First-principles data

Task: estimate the revTPSS result for KCaScF6 [P-6].
Answer: ΔEf -3.63 eV/atom

Q: What does GGA-PBEsol give for K2CdBrCl3 [Cm]?
A: The ΔEf is -1.59 eV/atom.

Task: estimate the PET-MAD-S 1.6+D3(BJ) (machine-learned potential) result for InGa4Sb5 [R3m].
Answer: ΔEf -0.20 eV/atom

Q: What does PET-OMAD-S+D3(BJ) (machine-learned potential) give for KLi2Bi [R-3m]?
A: The ΔEf is -0.52 eV/atom.

Q: What does HSE06 give for La2SbTe [P4/mmm] (remark: doubtful: it includes the strain energy of another functional's geometry)?
A: The ΔEf is -1.71 eV/atom.

Task: estimate the N12 result for Sr2Ag2Se3 [C2/m].
Answer: ΔEf -1.04 eV/atom

Task: estimate the SevenNet-l3i5 (machine-learned potential) result for InFeVBr6 [P312] (remark: not the ground state).
Answer: ΔEf -0.77 eV/atom

Q: What does r²SCAN+D3(BJ)+SOC give for Mo2Si3C5 [R3m] (remark: doubtful: it includes the strain energy of another functional's geometry)?
A: The ΔEf is 0.12 eV/atom.

Q: What does MS0 give for mercury(II) telluride (HgTe) [P4_2/mnm]?
A: The ΔEf is -0.21 eV/atom.
Measurements on HgTe (F-43m) find a formation enthalpy of -7.6 kcal/mol (298 K).

Task: estimate the HSE06 result for chalcopyrite magnesium germanium diphosphide.
Answer: ΔEf -0.38 eV/atom

Task: estimate the HSE06+D3(BJ) result for WVS2Se2 [P-6m2].
Answer: ΔEf -0.92 eV/atom

Task: estimate the PET-OMat-S (machine-learned potential) result for ZrWIr6 [P4/mmm].
Answer: ΔEf -0.57 eV/atom